tetragonal BaNi2Si2 (I4/mmm) by DFT-r2SCAN → bare conduction-electron plasma energy E_p 4.87 eV, smallest principal Drude plasma energy ħω_p 3.49 eV, lowest plasmon energy ħω_pl 12.15 eV, negative of the ratio of the real to the imaginary part of the permittivity at 633 nm 0.79, solar energy absorption of an opaque layer 44 %, visible light transmittance of a 10 nm film 49 %